Calculated properties

1. WSSe, 2D sheet, in-plane εxx = εyy = -0.8%: GGA-PBEsol (remark: doubtful) E_vac − E_VBM 5.76 eV
2. TiHf3SSe7, 2D sheet: DFT-LDA E_vac − E_VBM 5.59 eV
3. BiSbSe3, 2D sheet, in-plane εxx = εyy = -1%: DFT-LDA (remark: doubtful) E_vac − E_VBM 5.61 eV
4. CdCl2, 2D sheet, in-plane εxx = εyy = -0.8%: HSE E_vac − E_VBM 8.82 eV
5. Mo2WS4TeSe, 2D sheet, in-plane εxx = εyy = +3%: GGA-PBE (remark: doubtful) E_vac − E_VBM 5.17 eV
6. MoSSe, 2D sheet: GGA-PBEsol E_vac − E_VBM 5.61 eV
7. SnHfS4, 2D sheet, uniaxial strain εxx = +4.5%, x ∥ shortest lattice vector: GGA-PBEsol E_vac − E_VBM 6.60 eV
8. MgCdCl4, sheet, +2% uniaxial strain in its plane, at right angles to a shortest lattice vector, other dimensions held: HSE06@PBE E_vac − E_VBM 8.95 eV